DFT results

C$_{8}$H$_{5}$ClN$_{4}$ (space group P$\bar{1}$, #2) (under 4.5 GPa pressure) was studied in PBEsol+D3(BJ), where its computed energy gap equals 2.12 eV.